ZnTe, H_i defect, charge -1, C2v symmetry, atom: the defect's H, with 2 Zn as neighbours by r2SCAN => bond angle θ(Zn-H-Zn) 114 °